First-principles data

Q: What does r2SCAN give for the Zn-doped Σ17(410)[001] symmetric tilt grain boundary in fcc Cu (most stable solute configuration, Γ = 1/0.79 atoms/nm²)?
A: The solute-to-nearest-Cu distance for the Zn solute is 2.59 angstrom, the Bader charge of the Zn solute is 0.34 e and the Voronoi cell volume of the Zn solute is 14.7 Å^3.